First-principles data

| compound | symmetry | functional | atomic volume [Å3/atom] |
|---|---|---|---|
| Ba2TaNbO7 | Cm | r2SCAN | 20.4 |